- Si(100)-(2×1), with one H on each dimer atom, etch step (*Si)SiF3 + HF(g) → *SiH + SiF4(g) (HF breaking the last Si-Si back bond; once the site has reacted with 2 HF), 1.18 nm² cell: ωB97M-V//r2SCAN+rVV10 with a CCSD(T) cluster correction (remark: r2SCAN+rVV10 missed its lab check on barriers) activation barrier (from the adsorbed state) 1.81 eV, transition-state energy (relative to the separated reactants) 1.58 eV, reverse barrier (from the adsorbed products) 3.39 eV, overall barrier (largest rise from any state to a later one, desorption included) 1.81 eV
- a single Co adatom on Ti(0001): RPBE (remark: the same calculation in r2SCAN+rVV10 missed its lab check on metal adatoms; functionals disagree on its spin) adsorption energy from the free atom (negative if bound) -4.324 eV
- a-InGaZnO4 (low density, 4.75 g/cc), Zn atom (bonded to 4 O; 3.15 Å from the defect) at an O vacancy holding one H (charge +1; as H on metal; the missing O was bonded to 1 In and 3 Zn; nearest metals Zn at 1.9 Å, In at 1.9 Å, Zn at 2.0 Å, Zn at 3.1 Å and Zn at 3.2 Å): LAK on r2SCAN geometries (remark: such values missed their lab check; a learned potential made the glass) quadrupole coupling C_Q of ⁶⁷Zn -8.4 MHz
- CaF2(111) facet, top Ca atom (originally bonded to 7 F) carrying 1 Cl (the surface has 1 F fewer), 1.52 nm² cell: r2SCAN+rVV10 Bader charge of the Ca atom 1.68 e, outward displacement of the Ca atom 0.01 Å, length of the Ca atom's shortest bond to the surface 2.31 Å, number of the Ca atom's remaining bonds to the surface 6
- wurtzite ZnO (P6_3mc), substitutional aluminum on the zinc site (Al_Zn), charge +1: HSE06 hybrid DFT distance from Al to O (the 4 nearest O) 1.80 Å, stretching force constant between Al and O (the 4 nearest O) 11.1 eV/Å²
- the gas-phase ligand exchange NbF5 + TiCl4 → NbClF4 + TiCl3F: ωB97M-V//ωB97X-D3(BJ) (remark: not checked against measurements) reaction enthalpy at 298 K 3.8 kJ/mol, Gibbs energy of reaction at 100 °C and 1 bar -3.7 kJ/mol, Gibbs energy of reaction at 200 °C and 1 bar -5.8 kJ/mol, Gibbs energy of reaction at 300 °C and 1 bar -7.9 kJ/mol, Gibbs energy of reaction at 400 °C and 1 bar -10.0 kJ/mol
- the reaction CHCHCH* → CHCHC* + H* on N/Ti-terminated TiN(100): harmonic transition-state theory on r2SCAN+rVV10//rev-vdW-DF2 (remark: the same calculation in rev-vdW-DF2 missed its lab check on barriers) log10 of the forward rate constant in s⁻¹ (200 °C) -0.5, log10 of the forward rate constant in s⁻¹ (300 °C) 1.7, log10 of the forward rate constant in s⁻¹ (400 °C) 3.3, log10 of the backward rate constant in s⁻¹ (300 °C, per site at unit coverages) 7.2
- gaseous AlMe(tBu)⁺, singlet, cation of: (tert-butyl)(methyl)aluminium: ωB97X-D3(BJ) Hirshfeld charge on the Al atom 0.89 e, Hirshfeld charge on the methyl ligand 0.00 e, Hirshfeld charge on the tert-butyl ligand 0.12 e
- alpha-quartz SiO2 (P3221), interstitial N, charge -2, spin 1/2, about C1 symmetry, nucleus: O with 2 Si at 1.71 to 1.76 Å, part of the defect, 2.14 Å from the atom with the most spin: DD-PBE0 on HSE06 geometries (remark: this charge is never the stable one) isotropic ¹⁷O hyperfine coupling a -31.8 MHz, axial ¹⁷O hyperfine coupling b (A∥ = a + 2b) -41.7 MHz, quadrupole coupling eQVzz/h of ¹⁷O 4.14 MHz, net spin on the atom (in its Voronoi cell) 0.229 electrons
- a-In-Zn-O (cation ratio In:Zn = 1:3), Zn atom (bonded to 4 O at 1.92 to 1.99 Å), defect-free, quenched sample 1: r2SCAN meta-GGA (remark: such values missed their lab check; a learned potential made the glass) quadrupole coupling C_Q of ⁶⁷Zn 19.4 MHz, field-gradient asymmetry η 0.21
- a-SiC:H with 42 at.% H (modeled as Si40C44H60), reaction Si-Si + NH3 → Si-NH2 + H-Si of one molecule with one Si-Si bond, at one 2.21 Å bond picked as typical, with the attacked Si bonded to 1 H, 2 C and 1 Si, and the leaving Si to 3 C and 1 Si at angles of 88°, 100° and 115° to the bond: r2SCAN on r2SCAN+rVV10 geometries (remark: barely checked against measurements; the glass is a bond-switching model; other bonds change too; probably about 0.2 eV too low, to judge by coupled cluster on molecules; the attacked bond doesn't fully break) transition-state energy (relative to the free gas and the empty glass) 3.15 eV, activation barrier (from the molecule's lowest state beside the bond) 2.97 eV
- the reaction MoCl5* → MoCl4* + Cl* on Si-terminated tetragonal MoSi2(112) precovered with 19.4 Mo per nm², 1.24 nm² cell: RPBE//rev-vdW-DF2 (remark: the surface itself rearranges; the layer rearranges into a lower form than its reference; an adsorbed state may be short-lived; it may split as it lands; the saddle has no imaginary mode on a rigid slab; further bonds break past the saddle) activation barrier from the adsorbed reactant 0.24 eV
- clean silicon (001) 2×1 surface with one antimony atom in the nearest like top-layer site not bonded to the site, reaction SiH4(g) → SiH3* + H* (dissociative adsorption) at the two atoms of one dimer (bare Si and bare Si), 2.36 nm² cell: r2SCAN+rVV10 (remark: this method missed its lab check on barriers) activation barrier (from the adsorbed state) 0.23 eV, transition-state energy (relative to the separated reactants) -0.14 eV, reverse barrier 2.18 eV, overall barrier (largest rise from any state to a later one) 0.23 eV
- amorphous In-Ga-Zn oxide (In:Ga:Zn = 1:3:6), 84 O atoms, defect-free, quenched sample 4: r2SCAN meta-GGA (remark: not checked against measurements; a learned potential made the glass) mean initial-state O 1s binding-energy shift (of the 8 bonded to 2 Ga and 1 Zn, relative to the mean of all) 0.01 eV, mean initial-state O 1s binding-energy shift (of the 9 bonded to 2 Ga and 2 Zn, relative to the mean of all) 0.36 eV, mean initial-state O 1s binding-energy shift (of the 12 bonded to 1 Ga and 2 Zn, relative to the mean of all) -0.22 eV, mean initial-state O 1s binding-energy shift (of the 15 bonded to 1 Ga and 3 Zn, relative to the mean of all) 0.19 eV, mean initial-state O 1s binding-energy shift (of the 3 bonded to 2 In, 1 Ga and 1 Zn, relative to the mean of all) 0.02 eV, mean initial-state O 1s binding-energy shift (of the 5 bonded to 1 In, 1 Ga and 1 Zn, relative to the mean of all) -0.38 eV
- Si3N4, Si knock-on, β-Si3N4 structure, bonded to 4 N, 182-atom cell at 0 K, kicked about 3° off [11-20], 25° from pointing at a bonded neighbour, on a line that passes 0.7 Å from the N atom 1.6 Å ahead: r2SCAN molecular dynamics (remark: not checked against measurements) threshold displacement energy (for any lasting damage) 37.4 eV, threshold displacement energy (for a Frenkel pair, not necessarily of the struck atom) 37.4 eV
- amorphous InGaZnO_x (In/Ga/Zn molar ratio 1/2/1), In atom (bonded to 5 O; 3.41 Å from the defect) at an O vacancy holding one H (charge +1; as H on metal; the missing O was bonded to 1 In and 2 Ga; nearest metals Ga at 1.9 Å, In at 2.0 Å, Ga at 2.9 Å, In at 3.1 Å and Zn at 3.3 Å): LAK on r2SCAN geometries (remark: such values missed their lab check, which had only other elements; a learned potential made the glass; includes a lasting rearrangement of the glass) quadrupole coupling C_Q of ¹¹⁵In 171 MHz
- a-In-Zn-O (cation ratio In:Zn = 1:1), O atom (bonded to 1 In and 2 Zn; to 1 In and 3 Zn without the defect; 2.70 Å from the defect) at interstitial H (charge +1; as a hydroxyl; nearest metals Zn at 2.5 Å, Zn at 2.6 Å, Zn at 2.6 Å, Zn at 2.7 Å and Zn at 2.7 Å): HSE06 on r2SCAN geometries (remark: such values missed their lab check; a learned potential made the glass; the structure isn't a minimum in HSE06; includes a lasting rearrangement of the glass) quadrupole coupling C_Q of ¹⁷O 3.20 MHz
- Ni(iPr-amd)2 adsorbed on Al/Ni-terminated NiAl(110) precovered with 0.6 iPr-amd per nm², 1.64 nm² cell, iPr-amd: N,N'-diisopropylacetamidinate: rev-vdW-DF2 (remark: this method missed its lab check on clean surfaces) adsorption energy (negative if bound) -1.09 eV
- 2H-AlN, substitutional ruthenium on the aluminum site (Ru_Al), net spin 2 μB at charge -1 and 3 μB at charge -2: HSE06 hybrid DFT (remark: the spin is unsure; a lower electronic state was found; such values missed their lab check) relaxation energy (charge -1, from the geometry of charge -2) 1.05 eV, Huang Rhys factor (charge -1, from the geometry of charge -2) 50, effective phonon energy (charge -1, along the -1/-2 configuration coordinate) 17 meV, relaxation energy (charge -2, from the geometry of charge -1) 1.08 eV, Huang Rhys factor (charge -2, from the geometry of charge -1) 49, effective phonon energy (charge -2, along the -1/-2 configuration coordinate) 19 meV
- wurtzite AlN with Ca on 18.8% of the cation sites and compensating vacancies on 6.25% of the N sites, stress-free, one quasi-random Al39Ca9N45 cell, single domain: r2SCAN meta-GGA (remark: not checked against measurements) elastic constant C11 268 GPa, elastic constant C12 119 GPa, elastic constant C13 94 GPa, elastic constant C33 225 GPa, elastic constant C44 88 GPa
- elementary step CH3C* + O* → CH2C* + OH* on Mo(110): r2SCAN+rVV10//rev-vdW-DF2 (remark: not checked against measurements) reaction energy (each species adsorbed separately) 0.97 eV
- amorphous HfO2 with 6.7 OH per nm², reaction AsH3 → AsH2* + H* (with the H going to the surface's O), 1.19 nm² cell, gas at 10 Pa: transition-state theory on optB88-vdW//r2SCAN+rVV10 (remark: r2SCAN+rVV10 missed its lab check on sticking probabilities; a by-product's leaving isn't counted; one patch of a glass that a learned potential made; other bonds change too; the product can fall back, so it assumes a further step that takes 1 s) log10 of the net rate per site in s⁻¹, ignoring competing reactions (150 °C) -16.1, log10 of the net rate per site in s⁻¹, ignoring competing reactions (250 °C) -15.3, log10 of the net rate per site in s⁻¹, ignoring competing reactions (350 °C) -14.7, log10 of the net rate per site in s⁻¹, ignoring competing reactions (450 °C) -14.3
- Ti-terminated C49 TiSi2(010) / 3.2 O atoms per nm² / Si2-terminated C49 TiSi2(010) junction, listed from the bottom up, close-packed rows parallel: r2SCAN meta-GGA (remark: an idealized interface) mean Bader charge of the interlayer's O atoms -1.44 e, shortest O-Si distance 1.72 Å, shortest O-Ti distance 1.87 Å
- Co(iPr-amd)2 adsorbed on Si-terminated CoSi2(111) precovered with 5.4 Cl per nm², 1.49 nm² cell, iPr-amd: N,N'-diisopropylacetamidinate: rev-vdW-DF2 (remark: includes a transfer of charge that depends on the cell, and is probably overstated) longest Co-C bond length within the adsorbate 2.36 Å, longest C-C bond length within the adsorbate 1.53 Å, longest Co-N bond length within the adsorbate 1.92 Å, longest C-N bond length within the adsorbate 1.47 Å
- amorphous InGaZnO_x (In/Ga/Zn molar ratio 1/1/4), Zn atom (neighbours O at 1.90, 1.93 and 2.01 Å; nearest metal Zn at 2.75 Å; 1.76 Å from the defect) at an O vacancy (charge +1; the missing O was bonded to 1 In and 2 Zn; nearest metals Zn at 1.8 Å, In at 1.9 Å, Zn at 1.9 Å, Zn at 2.9 Å and In at 3.0 Å): LAK on r2SCAN geometries (remark: a learned potential made the glass; this form is never the stable one in HSE06) net s spin on the atom (in its PAW sphere) 0.019 electrons, net p spin on the atom (in its PAW sphere) 0.039 electrons, net d spin on the atom (in its PAW sphere) 0.012 electrons
- an isolated pair of neutral C and Re atoms, lowest electronic state found, spin-unrestricted: scalar-relativistic r2SCAN expectation value of S² (1.1 Å apart) 3.76, expectation value of S² (1.2 Å apart) 3.76, expectation value of S² (1.3 Å apart) 3.77, expectation value of S² (1.4 Å apart) 3.78, expectation value of S² (1.5 Å apart) 3.79
- the reaction Ru(tmm)* → Ru* + tmm* on Ru/Si-terminated CsCl-type RuSi(110), tmm: trimethylenemethane: harmonic transition-state theory on rev-vdW-DF2 (remark: this method missed its lab check on barriers) log10 of the forward rate constant in s⁻¹ (200 °C) -6.3, log10 of the forward rate constant in s⁻¹ (300 °C) -3.0, log10 of the forward rate constant in s⁻¹ (400 °C) -0.7, log10 of the backward rate constant in s⁻¹ (300 °C, per site at unit coverages) 4.5
- W(CO)6 on clean α-Al2O3(0001), coverage 0.73 per nm², intact: rev-vdW-DF2//r2SCAN+rVV10 (remark: not checked against measurements) adsorption energy (negative if bound) -1.01 eV
- third intermediate in the aqueous cleavage of the Si-N bond of SiF3-NHSiH3 (a cluster model of silicon nitride) by water (helped by ethylenediamine), 3 further explicit waters, etchant at 1 mol/L, associative path; at this point: adduct: B3LYP-D4/C-PCM Si-N distance (bond to the leaving group) 1.957 Å, Si-O distance (new bond) 1.626 Å, angle between the new bond and the bond to the leaving group 89 degrees
- gas-phase reaction GaF(OH)2 → Ga(OH)2 + F: CCSD(T)//PBE0-D3(BJ) (remark: not checked against measurements) bond dissociation enthalpy at 298 K 525.6 kJ/mol
- reaction SeH(NH2)(g) → SeH(g) + NH2(g): r2SCAN-D4//ωB97X-D3(BJ) (remark: not checked against measurements) bond dissociation energy at 0 K 2.20 eV
- scission of the boron–fluorine bond of the anion [B(OH)3-F]⁻ by aqueous OH⁻, 3 further explicit waters, etchant at 1 mol/L, dissociative path: ωB97M-V/SMD//B3LYP-D4 (remark: this method missed its lab check; continuum solvation is poor at so high a charge) Gibbs energy barrier at 25 °C (largest rise from the reactants or any minimum reached first) 58.6 kJ/mol, log10 of the Eyring rate per bond in s⁻¹ (25 °C, 1 mol/L of etchant) 2.5, log10 of the second-order Eyring rate constant per bond in L mol⁻¹ s⁻¹ (25 °C, dilute limit) 2.5